Compound, System, Theory, Remark, Result
pair of neutral Si and Mn atoms in vacuum, "lowest electronic state found, unrestricted calculation", scalar-relativistic CCSD(T), "less sure, as one determinant describes the pair poorly; unlike r2SCAN's", twice the total spin projection (2S_z) at 1.2 Å 3
isolated neutral Cs–Cs atom pair, "lowest electronic state found, unrestricted calculation", scalar-relativistic CCSD(T), unlike r2SCAN's, twice the total spin projection (2S_z) at 0.9 Å 2
an isolated pair of neutral H and Ru atoms, "lowest electronic state found, spin-unrestricted", scalar-relativistic r2SCAN, -, twice the total spin projection (2S_z) at 0.6 Å 3; twice the total spin projection (2S_z) at 0.7 Å 3; twice the total spin projection (2S_z) at 0.8 Å 3; twice the total spin projection (2S_z) at 0.9 Å 3; twice the total spin projection (2S_z) at 1 Å 3; twice the total spin projection (2S_z) at 1.1 Å 3
pair of neutral Ar and Fe atoms in vacuum, "lowest electronic state found, unrestricted calculation", scalar-relativistic MP2, unlike r2SCAN's, twice the total spin projection (2S_z) at 1.6 Å 4; twice the total spin projection (2S_z) at 1.8 Å 2
an isolated pair of neutral C and Ru atoms, "lowest electronic state found, spin-unrestricted", scalar-relativistic r2SCAN, -, twice the total spin projection (2S_z) at 0.45 Å 0.00; twice the total spin projection (2S_z) at 0.5 Å 0.00; twice the total spin projection (2S_z) at 0.6 Å 0.00; twice the total spin projection (2S_z) at 0.7 Å 2; twice the total spin projection (2S_z) at 0.8 Å 0.00; twice the total spin projection (2S_z) at 0.9 Å 0.00
an isolated pair of neutral Mo and Re atoms, "lowest electronic state found, spin-unrestricted", scalar-relativistic r2SCAN, -, twice the total spin projection (2S_z) at 1.6 Å 1; twice the total spin projection (2S_z) at 1.8 Å 1
an isolated pair of neutral In and W atoms, "lowest electronic state found, spin-unrestricted", scalar-relativistic Hartree-Fock, unlike r2SCAN's, twice the total spin projection (2S_z) at 2.6 Å 7
an isolated pair of neutral Zn and Au atoms, "lowest electronic state found, spin-unrestricted", scalar-relativistic LDA, unlike r2SCAN's, twice the total spin projection (2S_z) at 0.45 Å 1
pair of neutral Cs and Tl atoms in vacuum, "lowest electronic state found, unrestricted calculation", scalar-relativistic r2SCAN, -, twice the total spin projection (2S_z) at 1 Å 2; twice the total spin projection (2S_z) at 1.1 Å 2; twice the total spin projection (2S_z) at 1.2 Å 2; twice the total spin projection (2S_z) at 1.3 Å 2; twice the total spin projection (2S_z) at 1.4 Å 2; twice the total spin projection (2S_z) at 1.5 Å 2
pair of neutral He and Ti atoms in vacuum, "lowest electronic state found, unrestricted calculation", scalar-relativistic ωB97M-V, unlike r2SCAN's, twice the total spin projection (2S_z) at 0.25 Å 2; twice the total spin projection (2S_z) at 0.3 Å 2; twice the total spin projection (2S_z) at 0.35 Å 2; twice the total spin projection (2S_z) at 1.1 Å 2; twice the total spin projection (2S_z) at 1.2 Å 2; twice the total spin projection (2S_z) at 1.3 Å 2
an isolated pair of neutral Se and Rb atoms, "lowest electronic state found, spin-unrestricted", scalar-relativistic r2SCAN, -, twice the total spin projection (2S_z) at 2.2 Å 1; twice the total spin projection (2S_z) at 2.4 Å 1
pair of neutral P and Y atoms in vacuum, "lowest electronic state found, unrestricted calculation", scalar-relativistic ωB97M-V, unlike r2SCAN's, twice the total spin projection (2S_z) at 1.3 Å 0.00; twice the total spin projection (2S_z) at 1.4 Å 0.00; twice the total spin projection (2S_z) at 1.5 Å 0.00